DFT results

At the transition-state theory on ωB97M-V//PBE0-D3(BJ) with Lindemann falloff level, the gas-phase reaction Al(CH3)2Br → Al(CH2)Br + CH4 (remark: this method missed its lab check on main-group rates) shows a log10 k(T, p) in s⁻¹ for T = 300 °C, p = 100 Pa, bath gas N2 of -18.5. At the B2GP-PLYP-D3(BJ)//ωB97X-D3(BJ) level, the gas-phase dissociative ionization e⁻ + Hf(CH2tBu)Cl3 → Hf(CH2tBu)Cl2 + Cl⁺ + 2 e⁻ (remark: not checked against measurements) shows a thermochemical reaction threshold ΔE(0 K) of 18.33 eV. At the r2SCAN+rVV10 on rescaled rev-vdW-DF2 geometries level, a substitutional Cu atom in the top layer of Rh(110) (remark: the same calculation in rev-vdW-DF2 missed its lab check on pure metals) shows an E_sub (Cu replacing Rh, solid Cu and Rh as references) of -0.28 eV and a ΔE_seg (this site minus the equivalent site at 5.2 Å depth) of -0.54 eV. At the ωB97X-D3(BJ) level, gaseous Ga(CH2SiMe3)Cl2 (name: dichloro(trimethylsilylmethyl)gallium) shows a Hirshfeld charge of the gallium atom of 0.49 e, a Hirshfeld charge on the trimethylsilylmethyl ligand of -0.04 e and a Hirshfeld charge per Cl atom of -0.23 e. At the ωB97M-V//r2SCAN+rVV10 level, the reaction butanal → C4H7O* + H* (as an enolate) on non-crystalline TiO2 with 4.1 surface OH groups per square nanometer (A = 1.46 nm² per cell) (remark: r2SCAN+rVV10 missed its lab check on barriers; one patch of a glass that a learned potential made) shows an activation barrier relative to the adsorbed state of 1.36 eV and an apparent activation energy relative to the separated reactants of 0.12 eV. According to r2SCAN, Cu self-diffusion in the plane of the Σ9 (114)[1-10] symmetric tilt GB of fcc Cu (remark: this method missed its lab check) has a Q ∥ [1-10] (incl. any defect formation) of 1.15 eV, a Q ∥ [22-1] (incl. any defect formation) of 1.48 eV and an activation energy in the easiest direction minus the bulk value of -0.81 eV. At the RPBE-D3//r2SCAN+rVV10 level, the TMGa precursor adsorbed on a bare (111)-oriented Cu2O substrate (molecular adsorption, coverage 0.81 nm⁻²) (remark: not checked against measurements; partly dissociated, with a bond stretched by over 18%; at best metastable, as a reacted form is lower in r2SCAN+rVV10) shows an E_ad (negative values indicate attraction to the surface) of -1.78 eV. At the optB88-vdW//r2SCAN+rVV10 level, the reaction Si2H6 → SiH2(SiH3)* + H* (opening one of the surface's Si-Si bonds) on Cl-capped silicon (100)-(2×1) surface, one Cl on each atom of the dimers (A = 1.18 nm² per cell) (remark: not checked against measurements) shows a reaction energy to the adsorbed products, relative to the separated reactants of 0.53 eV.